Simulation summary

With SevenNet-0 (machine-learned potential), we obtain for AgCu7 (space group No. 187) a shear modulus (Hill average) of 19.36 GPa, a Young's modulus (Hill average) of 54.87 GPa, an elastic constant C11 of 158.4 GPa, an elastic constant C12 of 112.5 GPa, an elastic constant C13 of 58.63 GPa and an elastic constant C33 of 219.7 GPa.
Calculations on Cd4SnO5 (space group No. 79) with MACE-MPA-0 (machine-learned potential) yield a shear modulus (Hill average) of 21.76 GPa, a Young's modulus (Hill average) of 61.03 GPa, an elastic constant C11 of 149.6 GPa, an elastic constant C12 of 77.71 GPa, an elastic constant C13 of 88.98 GPa and an elastic constant C33 of 130.1 GPa.